Formula & Case & Functional & Remark & Result \\
\hline
gaseous CrOF4 & name: tetrafluorooxochromium & ωB97M-V//ωB97X-D3(BJ) & - & Cr(3d) character of the attached electron's orbital at the anion's equilibrium geometry 65 %; F(2p) character of the attached electron's orbital at the anion's equilibrium geometry 28 %; proportion of the added electron's orbital lying outside the occupied shells of the free atoms at the optimized anion geometry 7 %; excess-electron orbital RMS radius (optimised anion) 1.1 Å \\
gaseous CrO(OH) & name: hydroxooxochromium & ωB97M-V//ωB97X-D3(BJ) & - & Cr(3d) character of the attached electron's orbital at the anion's equilibrium geometry 45 %; O(2p) character of the attached electron's orbital at the anion's equilibrium geometry 44 %; proportion of the added electron's orbital lying outside the occupied shells of the free atoms at the optimized anion geometry 11 %; excess-electron orbital RMS radius (optimised anion) 1.4 Å \\
gaseous CrO2F2 & name: difluorodioxochromium & ωB97M-V//ωB97X-D3(BJ) & - & Cr(3d) character of the attached electron's orbital at the anion's equilibrium geometry 60 %; O(2p) character of the attached electron's orbital at the anion's equilibrium geometry 18 %; F(2p) character of the attached electron's orbital at the anion's equilibrium geometry 14 %; proportion of the added electron's orbital lying outside the occupied shells of the free atoms at the optimized anion geometry 7 %; excess-electron orbital RMS radius (optimised anion) 1.2 Å \\
gaseous Cr(acac)3 & name: tris(acetylacetonato)chromium & ωB97M-V//ωB97X-D3(BJ) & a ground state's spin is unsure & Cr(3d) character of the attached electron's orbital at the anion's equilibrium geometry 72 %; O(2p) character of the attached electron's orbital at the anion's equilibrium geometry 16 %; C(2p) character of the attached electron's orbital at the anion's equilibrium geometry 4 %; excess-electron orbital RMS radius (optimised anion) 1.5 Å \\